First-principles data

Compound	Case	Theory	Remark	Shortest Cl–La bond length to the surface [Å]	Longest adsorbate–surface Cl–La bond [Å]	Shortest accepted hydrogen-bond distance r(H···A) with O as donor [Å]	z coordinate relative to the highest non-hydrogen atom of the slab without adsorbate [Å]
hydroxylated hexagonal La2O3(0001), with 10.0 OH per nm²	Cl atom (bonded to 2 La of the surface; accepting 3 H bonds from O) of reacted SiMe3Cl (split into C3H9Si (on O) and Cl (on La)), coverage 0.83 per nm²	r2SCAN+rVV10	one of several forms of this termination; the surface is metastable, as it has a lower form; other products may be lower	3.18	3.27	2.34	0.9